Simulation summary

crystal & symmetry & functional & result \\
\hline
2H-MoSe2 & - & HSE06 with spin-orbit coupling & offset of the lowest direct bandgap above the fundamental bandgap (HSE06 hybrid functional with spin–orbit interaction) 0.28 eV; decrease in the HSE06 bandgap on including SOC 0.04 eV \\
Ti3MoC4 & Cmmm & r2SCAN meta-GGA & incompressibility 288 GPa \\
BaSb2F12 & P-1 & HSE06 hybrid DFT & calculated Eg^dir 7.38 eV; bandgap calculated with spin–orbit coupling (SOC) 7.39 eV \\
BeSiP2 & Pca21 & HISS & calculated bandgap energy Eg from HISS 2.32 eV; calculated HISS minimum direct gap minus fundamental gap 0.12 eV \\